- orthorhombic TiHf2O6 (C222), Ag_Hf, 12.5% Ag doping: PW91+U net spin moment of the cell 0.996 μB, largest spin moment on one atom 0.166 μB